r2SCAN+rVV10 gives Hg<sub>2</sub>AsP<sub>2</sub>Br (C2/c, #15) a mean atomic volume of 23.7 Å³/atom.

r²SCAN predicts that Ba2SmTaO6 (C2/m) has a mean atomic volume of 15.6 Å³/atom.